Relaxed structures from a DFT study of Sn on W's site beside an adatom of H in free-standing monolayer 2H-WS2

They can include metastable forms and reference structures, such as a clean host or a free molecule. Learned potentials proposed many of the starting structures, and made any amorphous part.

A slab (HS72SnW35, charge +2, net moment 1 μB), relaxed in r2SCAN+rVV10:
109
Lattice="19.0199 0 0 -9.5099 16.4717 0 0 0 19" pbc="T T F"
S -0.079 2.165 7.212
S -7.696 15.326 7.2
S 3.225 1.861 7.337
S 6.374 1.832 7.411
S 4.775 4.605 7.409
S 7.936 4.578 7.442
S -1.633 4.701 7.406
S 1.607 4.676 7.378
S -0.003 7.371 7.435
S 3.178 7.354 7.436
S -6.27 12.712 7.405
S -3.134 12.787 7.437
S -4.667 15.526 7.377
S -1.553 15.548 7.438
S 9.518 1.828 7.451
S 12.673 1.828 7.484
S 15.828 1.783 7.503
S 11.09 4.569 7.468
S 14.24 4.575 7.463
S -3.187 7.344 7.458
S 6.344 7.324 7.452
S 9.505 7.312 7.463
S 12.673 7.314 7.463
S -4.744 10.041 7.454
S 7.913 10.047 7.478
S 11.086 10.036 7.463
S -1.577 10.073 7.453
S 1.589 10.08 7.461
S 4.748 10.062 7.473
S 0.013 12.809 7.46
S 3.168 12.808 7.497
S 6.301 12.778 7.497
S 9.464 12.78 7.49
S 4.714 15.528 7.502
S 1.585 15.553 7.48
S 7.854 15.508 7.665
Sn 0.35 0.2 8.586
W 3.26 0.009 8.884
W 1.637 2.828 8.887
W 4.77 2.757 8.949
W 9.503 0.006 9.024
W 7.928 2.746 9.003
W 11.081 2.74 9.035
W 14.255 2.758 9.044
W -1.628 2.902 8.959
W -0.002 5.533 8.978
W 3.18 5.515 8.979
W 6.342 5.486 9.002
W 9.503 5.486 9.024
W 12.671 5.493 9.033
W 15.823 5.516 9.019
W 1.587 8.246 9.013
W 4.754 8.228 9.023
W 7.919 8.217 9.032
W 11.092 8.216 9.031
W 14.256 8.234 9.029
W -1.586 8.253 9.018
W 9.509 10.946 9.038
W 12.694 10.945 9.017
W -3.162 10.971 9.018
W 0 10.984 9.028
W 3.162 10.968 9.045
W -7.842 13.61 8.954
W -4.73 13.705 8.976
W -1.576 13.724 9.013
W 1.571 13.721 9.046
W -3.15 16.466 8.979
W 12.657 0 9.062
W 6.322 10.948 9.057
W 7.839 13.588 9.119
W 4.737 13.708 9.084
W 6.181 16.443 9.128
S -0.05 1.915 10.412
S -7.911 15.485 10.419
S 3.164 1.824 10.467
S 6.324 1.831 10.541
S 1.596 4.582 10.52
S 4.748 4.562 10.543
S -4.759 15.562 10.517
S 9.487 1.833 10.591
S 12.662 1.85 10.611
S 15.867 1.859 10.592
S 7.913 4.566 10.577
S 11.081 4.574 10.595
S 14.252 4.592 10.602
S -1.586 4.652 10.569
S -3.173 7.336 10.589
S 0.004 7.332 10.571
S 3.167 7.31 10.575
S 6.332 7.295 10.587
S 9.504 7.303 10.597
S 12.675 7.317 10.601
S 4.734 10.027 10.61
S 7.927 10.029 10.609
S 11.104 10.04 10.596
S -4.745 10.058 10.592
S -1.585 10.069 10.592
S 1.574 10.055 10.597
S -6.293 12.78 10.563
S -3.167 12.812 10.568
S -0.017 12.808 10.599
S 3.134 12.787 10.622
S 9.555 12.781 10.586
S -1.599 15.559 10.574
S 1.546 15.557 10.609
S 6.275 12.719 10.674
S 4.647 15.529 10.679
S 7.807 15.471 10.706
H 7.116 15.08 11.8

A slab (HS72SnW35, charge +2, net moment 3 μB), relaxed in r2SCAN+rVV10:
109
Lattice="19.0199 0 0 -9.5099 16.4717 0 0 0 19" pbc="T T F"
S -0.04 2.114 7.232
S -7.699 15.378 7.232
S 3.197 1.845 7.347
S 6.368 1.834 7.389
S 9.516 1.829 7.419
S 12.659 1.827 7.441
S 4.773 4.597 7.389
S 7.931 4.578 7.414
S 11.087 4.574 7.429
S 14.24 4.579 7.427
S -1.627 4.673 7.376
S 1.607 4.683 7.351
S -3.185 7.34 7.42
S 6.343 7.325 7.419
S 9.505 7.313 7.429
S 12.671 7.314 7.426
S -0.003 7.361 7.408
S 3.178 7.351 7.41
S -4.745 10.042 7.42
S 7.913 10.048 7.441
S 11.087 10.041 7.427
S -1.579 10.068 7.418
S 1.587 10.077 7.425
S 4.748 10.062 7.438
S -6.275 12.724 7.376
S -3.136 12.787 7.408
S 0.012 12.806 7.425
S -4.65 15.52 7.351
S -1.554 15.547 7.41
S 1.579 15.551 7.438
S 15.809 1.815 7.451
S 3.163 12.807 7.455
S 6.3 12.779 7.455
S 9.478 12.782 7.451
S 4.708 15.537 7.455
S 7.839 15.506 7.601
Sn 0.258 0.148 8.649
W 4.765 2.75 8.934
W -1.645 2.873 8.934
W 1.628 2.871 8.888
W -7.844 13.609 8.934
W -6.209 16.444 8.888
W 9.506 0.003 8.991
W 7.929 2.744 8.974
W 11.079 2.746 8.998
W 14.236 2.758 9.003
W -0.003 5.522 8.953
W 3.18 5.512 8.957
W 6.342 5.493 8.974
W 9.503 5.486 8.991
W 12.667 5.495 8.995
W 15.83 5.517 8.983
W -1.591 8.248 8.984
W 1.587 8.248 8.982
W 4.756 8.229 8.991
W 7.919 8.22 8.998
W 11.093 8.221 8.995
W 14.256 8.23 8.992
W 9.507 10.948 9.003
W 12.694 10.95 8.983
W -3.162 10.969 8.984
W -0.001 10.979 8.993
W 3.161 10.97 9.007
W 6.323 10.953 9.018
W -4.729 13.707 8.953
W -1.573 13.72 8.982
W 1.571 13.722 9.007
W 4.731 13.712 9.038
W -3.146 16.468 8.957
W 3.139 16.47 9.018
W 15.697 -0.002 9.069
W 7.848 13.593 9.069
S -0.023 1.913 10.419
S -7.864 15.494 10.42
S 3.157 1.822 10.451
S 6.33 1.833 10.52
S -1.59 4.633 10.54
S 1.592 4.608 10.516
S 4.753 4.564 10.52
S 7.915 4.568 10.546
S 0 7.33 10.538
S 3.168 7.317 10.544
S -6.292 12.776 10.54
S -3.161 12.805 10.538
S -4.722 15.545 10.516
S -1.589 15.555 10.544
S 9.493 1.833 10.557
S 12.653 1.844 10.574
S 15.846 1.88 10.554
S 11.082 4.578 10.561
S 14.25 4.592 10.561
S -3.175 7.333 10.555
S 6.334 7.303 10.557
S 9.506 7.307 10.561
S 12.674 7.316 10.564
S 4.737 10.035 10.573
S 7.924 10.034 10.574
S 11.103 10.043 10.561
S -4.746 10.054 10.555
S -1.586 10.065 10.557
S 1.574 10.058 10.563
S 6.276 12.733 10.626
S -0.012 12.804 10.563
S 3.136 12.791 10.582
S 9.551 12.782 10.554
S 4.656 15.539 10.627
S 7.804 15.486 10.636
S 1.55 15.555 10.573
H 7.164 15.114 11.768

A slab (HS72SnW35, charge +2, net moment 1 μB), relaxed in r2SCAN+rVV10:
109
Lattice="19.0199 0 0 -9.5099 16.4717 0 0 0 19" pbc="T T F"
S -0.05 2.126 7.237
S -7.693 15.364 7.23
S 3.199 1.844 7.353
S 6.368 1.834 7.402
S 9.517 1.83 7.434
S 4.773 4.598 7.4
S 7.932 4.578 7.429
S 11.088 4.573 7.446
S 14.24 4.582 7.443
S -1.63 4.68 7.392
S 1.605 4.684 7.365
S -3.185 7.343 7.436
S 6.343 7.325 7.434
S 9.506 7.313 7.445
S 12.672 7.314 7.443
S -0.003 7.365 7.422
S 3.179 7.352 7.424
S -4.743 10.041 7.436
S 11.088 10.039 7.443
S -1.577 10.071 7.435
S 1.588 10.08 7.441
S -6.272 12.719 7.389
S -3.134 12.787 7.423
S 0.014 12.808 7.441
S -4.652 15.52 7.364
S -1.553 15.549 7.425
S 12.663 1.829 7.459
S 15.807 1.81 7.469
S 7.914 10.047 7.458
S 4.749 10.063 7.453
S 3.167 12.809 7.472
S 6.302 12.778 7.471
S 9.475 12.779 7.467
S 4.715 15.538 7.476
S 1.582 15.553 7.454
S 7.838 15.497 7.601
Sn 0.258 0.143 8.628
W 4.763 2.751 8.945
W -1.642 2.874 8.946
W 1.624 2.864 8.896
W -7.841 13.607 8.944
W -6.215 16.448 8.894
W 9.507 0.005 9.006
W 12.651 0 9.034
W 7.928 2.743 8.988
W 11.079 2.746 9.014
W 14.24 2.762 9.02
W -0.003 5.527 8.966
W 3.181 5.512 8.969
W 6.34 5.491 8.988
W 9.504 5.486 9.006
W 12.668 5.494 9.012
W 15.828 5.521 9
W -1.589 8.249 9
W 1.587 8.249 8.997
W 4.757 8.23 9.006
W 7.919 8.218 9.014
W 11.093 8.22 9.011
W 14.258 8.232 9.009
W 9.509 10.947 9.019
W 12.696 10.948 8.999
W -3.161 10.97 9
W 0.001 10.982 9.009
W 3.163 10.97 9.023
W 6.324 10.953 9.034
W -4.729 13.705 8.965
W -1.572 13.721 8.997
W 1.574 13.724 9.023
W -3.147 16.469 8.97
W 15.705 0.001 9.09
W 7.848 13.594 9.086
W 4.737 13.712 9.055
S -0.025 1.908 10.416
S -7.877 15.492 10.42
S 3.155 1.817 10.461
S 6.326 1.833 10.532
S 1.592 4.605 10.524
S 4.751 4.563 10.533
S -4.729 15.547 10.524
S 9.492 1.834 10.573
S 12.655 1.846 10.589
S 15.847 1.878 10.572
S -1.59 4.636 10.552
S 7.914 4.567 10.56
S 11.081 4.577 10.577
S 14.251 4.595 10.579
S -3.173 7.336 10.573
S 0.002 7.332 10.554
S 3.168 7.315 10.558
S 6.334 7.301 10.572
S 9.506 7.306 10.577
S 12.675 7.316 10.58
S 4.737 10.034 10.589
S 7.926 10.033 10.589
S 11.104 10.042 10.577
S -4.744 10.056 10.572
S -1.584 10.067 10.572
S 1.575 10.059 10.579
S 6.279 12.731 10.644
S -6.292 12.776 10.553
S -3.162 12.807 10.553
S -0.011 12.807 10.579
S 3.139 12.792 10.597
S 9.553 12.782 10.567
S 4.66 15.541 10.641
S -1.59 15.557 10.558
S 1.551 15.557 10.588
S 7.81 15.484 10.67
H 7.126 15.092 11.77

A slab (HS72SnW35, charge +2, net moment 1 μB), relaxed in r2SCAN+rVV10:
109
Lattice="19.0199 0 0 -9.5099 16.4717 0 0 0 19" pbc="T T F"
S -7.58 15.465 7.639
S 7.574 15.46 7.643
S -6.263 12.744 7.837
S 6.262 12.741 7.837
S 9.51 12.739 7.784
S 9.511 1.84 7.941
S 6.356 1.854 7.942
S 12.668 1.854 7.942
S 7.927 4.581 7.941
S 11.097 4.581 7.943
S 6.336 7.312 7.924
S 9.511 7.305 7.913
S 12.687 7.311 7.924
S -4.728 10.04 7.908
S 4.728 10.04 7.906
S 7.907 10.029 7.873
S 11.114 10.03 7.874
S -1.574 10.054 7.937
S 1.574 10.054 7.937
S -3.126 12.792 7.909
S -0.001 12.801 7.928
S 3.124 12.79 7.907
S -4.624 15.545 7.875
S 4.619 15.541 7.874
S -1.556 15.561 7.933
S 1.555 15.561 7.934
S 3.153 1.889 7.979
S 15.881 1.883 7.983
S -1.577 4.62 7.993
S 1.583 4.62 7.991
S 4.761 4.589 7.959
S 14.264 4.583 7.962
S -3.164 7.322 7.955
S 0.001 7.319 7.982
S 3.165 7.325 7.952
S 0.001 1.924 8.155
Sn 9.51 16.053 8.962
W 7.888 13.642 9.332
W 11.129 13.644 9.331
W -6.325 10.965 9.444
W 6.325 10.962 9.443
W 9.509 10.96 9.407
W -4.724 13.714 9.444
W 4.721 13.71 9.444
W 6.184 16.439 9.422
W -6.191 16.45 9.421
W 6.377 0.007 9.494
W 9.509 0.009 9.507
W 12.644 0.009 9.494
W 4.776 2.757 9.521
W 7.937 2.756 9.51
W 11.087 2.753 9.511
W 14.251 2.75 9.523
W -3.184 5.514 9.54
W 3.188 5.52 9.537
W 6.349 5.504 9.509
W 9.511 5.498 9.499
W 12.676 5.504 9.51
W 4.762 8.241 9.496
W 7.929 8.234 9.471
W 11.094 8.233 9.471
W 14.258 8.24 9.497
W -1.589 8.252 9.525
W 1.591 8.251 9.524
W -3.164 10.975 9.486
W -0.001 10.98 9.504
W 3.164 10.975 9.485
W -1.571 13.723 9.493
W 1.571 13.721 9.493
W -1.643 2.89 9.628
W 1.651 2.887 9.624
W 0.003 5.516 9.576
S 9.511 12.822 10.918
S -7.864 15.583 10.856
S 7.851 15.575 10.853
S 9.511 7.338 11.048
S -4.768 10.079 11.045
S 4.768 10.079 11.044
S 7.936 10.082 11.006
S 11.084 10.083 11.005
S -6.356 12.814 10.976
S -3.172 12.807 11.041
S 3.17 12.805 11.041
S 6.354 12.809 10.977
S -4.705 15.525 11.035
S 4.698 15.52 11.037
S 3.206 1.796 11.073
S 6.364 1.833 11.076
S 9.511 1.836 11.08
S 12.659 1.832 11.078
S 15.828 1.792 11.075
S 4.786 4.589 11.088
S 7.936 4.59 11.073
S 11.087 4.59 11.072
S 14.237 4.584 11.089
S 6.359 7.342 11.06
S 12.663 7.342 11.062
S -3.193 7.358 11.086
S 0.001 7.371 11.106
S 3.196 7.36 11.086
S -1.592 10.086 11.075
S 1.592 10.085 11.074
S -0.001 12.81 11.068
S -1.573 15.551 11.068
S 1.573 15.551 11.067
S -1.63 4.696 11.168
S 1.638 4.694 11.167
H 0.004 0.85 11.267
S 0.006 2.203 11.361

A slab (HS72SnW35, net moment 1 μB), relaxed in r2SCAN+rVV10:
109
Lattice="19.0199 0 0 -9.5099 16.4717 0 0 0 19" pbc="T T F"
S -0.079 2.1 7.25
S -7.683 15.344 7.255
S 6.37 1.829 7.424
S 3.211 1.854 7.37
S 4.768 4.599 7.427
S -1.632 4.662 7.425
S 1.596 4.656 7.394
S 3.174 7.347 7.449
S -6.26 12.715 7.421
S -3.13 12.784 7.447
S -4.658 15.521 7.393
S -1.552 15.543 7.445
S 9.514 1.829 7.46
S 12.653 1.825 7.483
S 15.781 1.825 7.486
S 7.93 4.581 7.453
S 11.086 4.577 7.471
S 14.24 4.588 7.474
S -3.181 7.341 7.464
S 6.342 7.33 7.461
S 9.505 7.321 7.474
S 12.672 7.32 7.473
S -0.004 7.353 7.451
S -4.738 10.04 7.466
S 11.088 10.05 7.473
S -1.575 10.066 7.462
S 1.589 10.075 7.467
S 4.75 10.068 7.48
S 7.916 10.062 7.486
S 0.014 12.802 7.466
S 3.167 12.81 7.495
S 6.304 12.797 7.497
S 9.476 12.804 7.504
S 1.579 15.547 7.474
S 4.719 15.545 7.497
S 7.884 15.552 7.673
Sn 0.348 0.193 8.689
W 1.631 2.824 8.918
W -6.227 16.467 8.918
W 4.769 2.749 8.966
W 7.924 2.746 9.01
W 11.076 2.749 9.037
W 14.23 2.76 9.043
W 17.345 2.844 8.975
W -3.183 5.525 9.028
W -0.005 5.513 8.992
W 3.17 5.508 8.992
W 6.34 5.493 9.011
W 9.502 5.489 9.03
W 12.663 5.498 9.038
W -1.588 8.245 9.027
W 1.586 8.244 9.022
W 4.752 8.231 9.029
W 7.917 8.229 9.038
W 11.092 8.229 9.039
W 14.264 8.231 9.037
W -6.317 10.946 9.028
W -3.155 10.969 9.027
W 0.003 10.977 9.034
W 3.161 10.974 9.047
W 9.51 10.962 9.047
W -7.822 13.614 8.975
W -4.716 13.702 8.992
W -1.571 13.719 9.02
W 1.572 13.723 9.045
W -3.14 16.461 8.991
W -0.004 16.469 9.027
W 15.711 0.029 9.105
W 6.324 10.965 9.058
W 7.839 13.626 9.111
W 4.731 13.719 9.076
W 3.133 16.461 9.054
S 3.166 1.828 10.489
S -0.048 1.876 10.466
S 1.586 4.576 10.541
S -7.844 15.468 10.469
S -4.729 15.553 10.542
S 6.329 1.828 10.552
S 9.488 1.831 10.589
S 12.646 1.839 10.608
S 15.825 1.894 10.597
S -1.59 4.617 10.575
S 4.747 4.563 10.551
S 7.911 4.569 10.581
S 11.078 4.578 10.6
S 14.249 4.598 10.599
S -3.169 7.333 10.601
S 0.003 7.32 10.577
S 3.165 7.31 10.581
S 6.331 7.305 10.592
S 9.503 7.312 10.599
S 12.674 7.32 10.604
S 4.737 10.039 10.609
S 7.925 10.047 10.612
S -4.738 10.054 10.599
S -1.579 10.063 10.598
S 1.577 10.055 10.602
S 11.103 10.052 10.603
S -6.277 12.772 10.58
S -3.154 12.806 10.58
S -0.009 12.803 10.6
S 3.138 12.796 10.619
S 9.55 12.806 10.588
S -1.588 15.553 10.581
S 1.549 15.552 10.61
S 6.276 12.747 10.666
S 7.808 15.521 10.69
S 4.664 15.55 10.658
H 7.089 15.09 11.75

A slab (HS72SnW35, net moment 1 μB), relaxed in r2SCAN+rVV10:
109
Lattice="19.0199 0 0 -9.5099 16.4717 0 0 0 19" pbc="T T F"
S -7.623 15.484 7.681
S 7.602 15.455 7.684
S 6.26 12.744 7.843
S -6.27 12.758 7.847
S 9.512 12.758 7.811
S 6.362 1.845 7.94
S 9.514 1.836 7.938
S 12.672 1.845 7.939
S 4.763 4.596 7.95
S 7.931 4.579 7.934
S 11.1 4.577 7.937
S -3.161 7.321 7.945
S 3.163 7.326 7.938
S 6.336 7.314 7.92
S 9.514 7.31 7.911
S 12.69 7.311 7.922
S -4.73 10.047 7.908
S 4.726 10.042 7.903
S 7.909 10.036 7.877
S 11.113 10.038 7.88
S -1.576 10.055 7.931
S 1.57 10.055 7.93
S -3.136 12.797 7.912
S -0.004 12.801 7.925
S 3.126 12.789 7.907
S 4.629 15.539 7.879
S -4.648 15.555 7.885
S -1.56 15.556 7.928
S 1.554 15.555 7.929
S 3.189 1.898 7.961
S 15.867 1.873 7.975
S -1.572 4.604 7.977
S 1.586 4.603 7.975
S 14.269 4.583 7.952
S 0.002 7.316 7.968
S 0.014 1.878 8.139
Sn 9.506 16.074 9.065
W 3.304 0.023 9.432
W -6.324 10.972 9.447
W 6.319 10.962 9.444
W 9.508 10.966 9.414
W 7.872 13.634 9.357
W 11.138 13.648 9.359
W 4.718 13.707 9.447
W 6.191 16.443 9.43
W 9.508 0.002 9.502
W 4.785 2.765 9.511
W 7.94 2.755 9.502
W 11.092 2.751 9.503
W 14.251 2.753 9.515
W -3.175 5.513 9.526
W 3.18 5.525 9.521
W 6.353 5.504 9.499
W 9.514 5.497 9.491
W 12.679 5.499 9.502
W -4.756 8.24 9.49
W -1.586 8.247 9.513
W 1.59 8.247 9.512
W 4.756 8.24 9.487
W 7.928 8.235 9.466
W 11.098 8.234 9.468
W -3.162 10.975 9.483
W -0.003 10.979 9.497
W 3.159 10.972 9.48
W -4.73 13.719 9.45
W -1.574 13.723 9.49
W 1.569 13.719 9.489
W -3.131 16.465 9.492
W 3.129 16.468 9.491
W 1.673 2.844 9.593
W -1.629 2.86 9.6
W 0.007 5.511 9.556
S 9.51 12.818 10.932
S 7.825 15.541 10.901
S -7.871 15.582 10.899
S 6.355 7.34 11.049
S 9.513 7.337 11.039
S -4.764 10.078 11.04
S 4.76 10.073 11.038
S 7.932 10.079 11.004
S 11.087 10.081 11.004
S -6.347 12.814 10.991
S -3.173 12.808 11.038
S 3.164 12.8 11.038
S 6.335 12.797 10.99
S -4.716 15.537 11.037
S 4.696 15.52 11.038
S 3.239 1.814 11.068
S 6.369 1.83 11.065
S 9.514 1.834 11.068
S 12.663 1.827 11.068
S 15.822 1.791 11.061
S 4.783 4.599 11.073
S 7.937 4.589 11.062
S 11.091 4.586 11.062
S 14.248 4.585 11.077
S -1.618 4.672 11.143
S 1.635 4.668 11.138
S 12.67 7.337 11.052
S -3.186 7.351 11.074
S 0.004 7.359 11.09
S 3.189 7.355 11.074
S -1.59 10.079 11.066
S 1.587 10.079 11.064
S -0.003 12.807 11.061
S -1.573 15.547 11.065
S 1.569 15.546 11.063
H -0.009 0.796 11.271
S 0.025 2.154 11.319

A slab (HS72SnW35, charge +1, net moment 2 μB), relaxed in r2SCAN+rVV10:
109
Lattice="19.0199 0 0 -9.5099 16.4717 0 0 0 19" pbc="T T F"
S -0.07 2.129 7.231
S -7.7 15.345 7.229
S 6.372 1.831 7.412
S 9.517 1.829 7.445
S 3.219 1.858 7.352
S 4.773 4.601 7.412
S 7.933 4.579 7.438
S -1.629 4.681 7.407
S 1.604 4.663 7.382
S -3.184 7.342 7.45
S 3.176 7.349 7.433
S 6.343 7.326 7.445
S -0.002 7.36 7.434
S -4.743 10.042 7.449
S -1.578 10.069 7.447
S -6.27 12.719 7.406
S -3.136 12.788 7.433
S -4.669 15.528 7.382
S -1.557 15.547 7.432
S 12.664 1.827 7.469
S 15.814 1.808 7.487
S 11.089 4.573 7.456
S 14.242 4.579 7.457
S 9.506 7.315 7.456
S 12.673 7.316 7.456
S 11.088 10.043 7.456
S 1.587 10.077 7.452
S 4.748 10.063 7.463
S 7.915 10.053 7.469
S 0.012 12.806 7.452
S 3.166 12.808 7.482
S 6.303 12.787 7.486
S 9.473 12.79 7.486
S 4.717 15.536 7.486
S 1.58 15.551 7.464
S 7.878 15.529 7.666
Sn 0.355 0.203 8.661
W 3.268 0.006 8.902
W 1.64 2.826 8.903
W 9.504 0.001 9.014
W 7.928 2.746 8.997
W 11.081 2.745 9.023
W 4.772 2.754 8.954
W 14.239 2.758 9.032
W -1.638 2.876 8.961
W -0.002 5.524 8.979
W 3.177 5.513 8.979
W 6.343 5.491 8.997
W 9.504 5.486 9.015
W 12.668 5.494 9.023
W 15.829 5.52 9.013
W -1.587 8.248 9.012
W 1.587 8.245 9.007
W 4.754 8.229 9.014
W 7.919 8.223 9.023
W 11.093 8.223 9.022
W 14.259 8.232 9.021
W 12.696 10.947 9.012
W -3.16 10.972 9.012
W 0 10.98 9.019
W 3.161 10.97 9.032
W 6.322 10.954 9.044
W 9.509 10.951 9.031
W -7.837 13.613 8.96
W -4.727 13.706 8.978
W -1.575 13.722 9.007
W 1.572 13.722 9.032
W -3.147 16.465 8.979
W 3.139 16.468 9.044
W 7.843 13.604 9.104
W 4.731 13.712 9.067
W 6.194 16.461 9.105
S 3.17 1.829 10.48
S 6.33 1.83 10.541
S -0.045 1.912 10.453
S 1.593 4.583 10.527
S 4.751 4.565 10.541
S -7.875 15.474 10.453
S -4.743 15.558 10.526
S 9.491 1.832 10.579
S 12.655 1.843 10.599
S 15.85 1.877 10.58
S -1.589 4.637 10.565
S 7.915 4.568 10.569
S 11.081 4.576 10.585
S 14.251 4.592 10.589
S -3.172 7.335 10.584
S 0.004 7.328 10.565
S 3.167 7.312 10.568
S 6.333 7.302 10.578
S 9.505 7.307 10.585
S 12.675 7.317 10.59
S 4.736 10.033 10.596
S 7.924 10.036 10.598
S 11.103 10.044 10.588
S -4.743 10.056 10.584
S -1.583 10.066 10.583
S 1.575 10.056 10.587
S -6.287 12.776 10.564
S -3.161 12.81 10.564
S -0.013 12.806 10.587
S 3.134 12.79 10.608
S 9.552 12.787 10.579
S -1.593 15.556 10.568
S 1.548 15.555 10.596
S 6.273 12.73 10.656
S 4.652 15.538 10.656
S 7.805 15.486 10.691
H 7.102 15.079 11.771

A slab (HS72SnW35, charge +1, net moment 2 μB), relaxed in r2SCAN+rVV10:
109
Lattice="19.0199 0 0 -9.5099 16.4717 0 0 0 19" pbc="T T F"
S -7.61 15.465 7.66
S 7.61 15.465 7.66
S -6.268 12.749 7.832
S 6.268 12.748 7.832
S 9.51 12.75 7.792
S 6.352 1.849 7.926
S 9.51 1.838 7.924
S 12.667 1.849 7.926
S 4.758 4.588 7.939
S 7.926 4.579 7.923
S 11.094 4.579 7.923
S 14.262 4.588 7.939
S -3.164 7.323 7.932
S 3.164 7.324 7.932
S 6.334 7.311 7.908
S 9.51 7.307 7.897
S 12.686 7.311 7.908
S -4.73 10.043 7.892
S 4.73 10.043 7.892
S 7.909 10.033 7.864
S 11.111 10.033 7.864
S -1.574 10.055 7.919
S 1.574 10.055 7.919
S -3.131 12.793 7.895
S 0 12.803 7.912
S 3.131 12.793 7.895
S -4.637 15.546 7.868
S 4.637 15.545 7.868
S -1.558 15.559 7.916
S 1.558 15.559 7.916
S 3.161 1.881 7.961
S 15.859 1.88 7.961
S -1.581 4.61 7.972
S 1.581 4.61 7.972
S 0 7.319 7.958
S 0 1.894 8.142
Sn 9.51 16.059 9.044
W 7.885 13.64 9.342
W 11.135 13.64 9.342
W -6.324 10.964 9.432
W 6.324 10.964 9.432
W 9.51 10.961 9.401
W -4.726 13.712 9.435
W 4.726 13.712 9.435
W -6.2 16.454 9.417
W 6.2 16.454 9.417
W 6.377 0.003 9.479
W 9.51 0.007 9.489
W 12.643 0.003 9.478
W 4.776 2.759 9.504
W 7.934 2.753 9.491
W 11.086 2.753 9.491
W 14.244 2.759 9.504
W -3.185 5.518 9.516
W 3.185 5.518 9.516
W 6.347 5.5 9.49
W 9.51 5.497 9.48
W 12.673 5.5 9.49
W -1.589 8.248 9.503
W 1.589 8.248 9.503
W 4.76 8.24 9.477
W 7.926 8.232 9.455
W 11.094 8.232 9.455
W 14.26 8.24 9.477
W -3.163 10.974 9.469
W 0 10.981 9.485
W 3.163 10.974 9.469
W -1.573 13.722 9.476
W 1.573 13.722 9.476
W -1.646 2.865 9.598
W 1.646 2.865 9.598
W 0 5.517 9.55
S 9.51 12.814 10.921
S -7.845 15.557 10.89
S 7.844 15.558 10.889
S 6.354 7.338 11.041
S 9.51 7.336 11.029
S 12.666 7.338 11.041
S -4.764 10.076 11.027
S 4.764 10.076 11.027
S 7.934 10.077 10.993
S 11.086 10.077 10.993
S -6.346 12.804 10.975
S -3.17 12.805 11.025
S 0 12.81 11.048
S 3.17 12.805 11.025
S 6.345 12.804 10.975
S -4.704 15.526 11.024
S 1.572 15.55 11.05
S 4.704 15.526 11.024
S 3.212 1.796 11.056
S 6.362 1.831 11.058
S 9.51 1.835 11.059
S 12.658 1.831 11.058
S 15.808 1.796 11.056
S 4.781 4.59 11.069
S 7.934 4.587 11.052
S 11.086 4.587 11.052
S 14.238 4.59 11.069
S -1.632 4.683 11.136
S 1.632 4.683 11.136
S -3.191 7.356 11.065
S 0 7.367 11.083
S 3.191 7.356 11.065
S -1.59 10.082 11.053
S 1.59 10.082 11.053
S -1.572 15.55 11.05
H -0.001 0.836 11.283
S 0 2.19 11.34

A slab (HS72SnW35, charge +1), relaxed in r2SCAN+rVV10:
109
Lattice="19.0199 0 0 -9.5099 16.4717 0 0 0 19" pbc="T T F"
S -0.089 2.16 7.22
S -7.683 15.312 7.219
S 3.229 1.863 7.348
S 6.378 1.829 7.432
S 4.774 4.607 7.432
S -1.636 4.698 7.424
S 1.603 4.675 7.393
S -6.258 12.705 7.423
S -4.658 15.521 7.393
S 9.518 1.828 7.476
S 12.665 1.826 7.505
S 15.806 1.796 7.519
S 7.935 4.58 7.467
S 11.09 4.572 7.49
S 14.241 4.583 7.489
S -3.183 7.348 7.481
S 6.343 7.327 7.475
S 9.506 7.316 7.49
S 12.674 7.316 7.49
S -0.003 7.368 7.46
S 3.177 7.355 7.46
S -4.737 10.039 7.481
S 11.09 10.04 7.488
S -1.573 10.072 7.478
S 1.589 10.08 7.484
S 4.749 10.066 7.497
S 7.915 10.053 7.504
S -3.129 12.784 7.46
S 0.015 12.807 7.484
S 3.169 12.81 7.519
S 6.298 12.789 7.51
S 9.46 12.789 7.518
S -1.551 15.544 7.46
S 4.715 15.53 7.51
S 1.583 15.55 7.498
S 7.872 15.526 7.678
Sn 0.361 0.206 8.582
W 3.266 0.008 8.894
W 1.641 2.823 8.894
W 9.504 0.001 9.046
W 7.926 2.746 9.024
W 4.771 2.753 8.965
W -1.641 2.89 8.974
W -3.188 5.526 9.042
W -0.005 5.527 8.997
W 3.174 5.514 8.999
W 6.342 5.49 9.024
W 9.504 5.486 9.048
W 1.589 8.247 9.036
W 4.754 8.229 9.045
W -1.586 8.252 9.043
W -6.318 10.947 9.042
W -3.156 10.97 9.043
W -7.827 13.604 8.973
W -4.725 13.702 8.997
W -1.573 13.722 9.036
W -3.146 16.462 8.999
W 11.079 2.744 9.056
W 14.245 2.759 9.061
W 12.668 5.494 9.057
W 7.917 8.221 9.056
W 11.093 8.222 9.056
W 14.262 8.233 9.055
W 0.004 10.982 9.052
W 3.161 10.969 9.067
W 6.321 10.961 9.077
W 9.513 10.956 9.061
W 7.827 13.596 9.134
W 1.571 13.723 9.067
W 4.739 13.716 9.101
W 3.144 16.464 9.078
W 6.179 16.45 9.134
S -0.06 1.876 10.419
S -7.913 15.48 10.42
S 3.162 1.824 10.477
S 1.589 4.567 10.536
S -4.759 15.562 10.536
S 6.322 1.828 10.559
S 9.487 1.832 10.609
S 12.658 1.844 10.628
S 15.857 1.87 10.6
S -1.584 4.639 10.589
S 4.745 4.559 10.559
S 7.911 4.566 10.598
S 11.081 4.575 10.618
S 14.255 4.594 10.619
S -3.168 7.337 10.616
S 0.006 7.325 10.592
S 3.166 7.308 10.595
S 6.331 7.298 10.609
S 9.503 7.307 10.618
S 12.677 7.318 10.624
S 4.737 10.033 10.629
S 7.927 10.039 10.627
S 11.107 10.047 10.619
S -4.739 10.058 10.616
S -1.579 10.068 10.616
S 1.576 10.055 10.621
S -6.284 12.779 10.589
S -3.163 12.813 10.592
S -0.013 12.808 10.621
S 3.138 12.792 10.64
S 9.549 12.796 10.6
S -1.598 15.558 10.596
S 1.548 15.556 10.629
S 6.273 12.734 10.697
S 4.656 15.535 10.697
S 7.819 15.495 10.71
H 7.103 15.081 11.781
